DFT results

[DFT (r2SCAN)] Ni4Pt2FeMn (space group P-4m2, #115): density of states within about 0.4 eV of the Fermi level = 0.787 states/eV per atom, spin polarisation near the Fermi level = -59.25 %, largest spin moment on one atom = 3.771 μB
[DFT-PBEsol] W4TaZrV2Si4 (space group Amm2, #38) (remark: without LO-TO splitting): top optical phonon = 477 cm-1
[OFR2] Al2Co3 (space group P4/mmm, #123), (001) biaxial strain, ε = +1%: density of states within about 0.2 eV of the Fermi level = 0.650 states/eV per atom, spin polarisation near the Fermi level = -21.50 %, largest spin moment on one atom = 1.895 μB
[TM] InAu5Pd6 (space group P2/m, #10), keeping the Pd6Au5Ag lattice: density of states within about 0.4 eV of the Fermi level = 0.550 states/eV per atom
[DFT-PBEsol] IrCaNaH6 (space group P4/nmm, #129), (001) biaxial strain, ε = -0.8%: volume = 10.2 Å³/atom
[r2SCAN+D3(BJ)-ATM] C5H4I2OS2 (space group C2/c, #15): energy of formation = -0.17 eV/atom
[DFT (LDA)] NiCoTa (space group Cmcm, #63): density of states within about 0.2 eV of the Fermi level = 0.745 states/eV per atom
[MACE-MPA-0+D3(BJ) (machine-learned potential)] Sc3GaAl4N8 (space group Cm), +2% biaxial strain in the (010) plane: energy relative to the unstrained cell = 7.953 meV/atom, mean in-plane stress, positive in tension = 5.375 GPa
[HSE06+D3(BJ)] CaClI (space group C2/m, #12): calculated band gap = 5.31 eV
[DFT-PBEsol] PtFeF6 (space group P-31c, #163): calculated band gap = 0.00 eV
[rVV10] C16H4I4Sb4 (space group P-1, #2), at a pressure of 1.5 GPa: volume = 17.3 Å³/atom
[hybrid DFT (HSE06)] ordered SnS0.5Te1.5 (space group P-3m1, #164): calculated band gap = 0.00 eV
[SOGGA] BaKAs (space group F-43m, #216), keeping the KBaSb lattice: bulk modulus = 12 GPa
[hybrid DFT (HSE06)] Mg2GeTe4 (space group I-42m): bulk modulus = 23 GPa
[DFT (r2SCAN)] Y6Mg2N (space group Fm-3m, #225): density of states within about 0.2 eV of the Fermi level = 0.786 states/eV per atom, shear modulus (Hill average) = 37.55 GPa, Young's modulus (Hill average) = 91.09 GPa, elastic constant C11 = 87.65 GPa, elastic constant C12 = 35.52 GPa, elastic constant C44 = 47.96 GPa
[rev-vdW-DF2] GaSbSe2Te (space group P3m1): density of states within about 0.2 eV of the Fermi level = 0.138 states/eV per atom
[MACE-MPA-0 (machine-learned potential)] Zn6CdTe7 (space group R3m, #160): shear modulus (Hill average) = 18.54 GPa, Young's modulus (Hill average) = 48.75 GPa, elastic constant C11 = 73.41 GPa, elastic constant C12 = 30.99 GPa, elastic constant C13 = 26.05 GPa, elastic constant C33 = 80.91 GPa
[DFT (r2SCAN)] NiCo2Mo (space group P4/mmm, #123): mean Fermi velocity = 2.211 10⁵ m/s, shear modulus (Hill average) = 128.8 GPa, Young's modulus (Hill average) = 334.2 GPa, elastic constant C11 = 394.0 GPa, elastic constant C12 = 211.8 GPa, elastic constant C13 = 212.8 GPa
[MACE-MPA-0+D3(BJ) (machine-learned potential)] Ba2CdPBi (space group Cmc21, #36): energy of formation = -0.78 eV/atom
[BEEF-vdW] GaSc4C2Sb (space group P-6m2, #187): volume = 17.8 Å³/atom
[MACE-MPA-0 (machine-learned potential)] Fe2PdMn6 (space group C2/m), +1.6% biaxial strain in the (001) plane (remark: not the ground state): volume = 12.2 Å³/atom
[SCAN0] CsClF6 (space group R-3m, #166): calculated band gap = 5.49 eV
[PET-MAD-S 1.6 (machine-learned potential)] WVZr (space group Imma, #74), under uniaxial strain of +2.4% in the [001] direction: energy relative to the unstrained cell = 4.630 meV/atom, uniaxial stress, positive in tension = 3.593 GPa
[LAK] MgCa3C4N8 (space group R-3m, #166): calculated smallest direct gap = 4.463 eV